* ZrPd5Ge (P4/mmm): r2SCAN ħω_p (intraband, unscreened) 2.87 eV, lowest principal unscreened plasma frequency 2.74 eV, solar absorptivity of the opaque material 43 %, VLT (10 nm film) 13 %, width of the hyperbolic frequency range 0.00 eV, average interband ε₂ between 800 and 2500 nm 23
* Au7Ge (Fm-3m): r2SCAN bulk modulus B0 139 GPa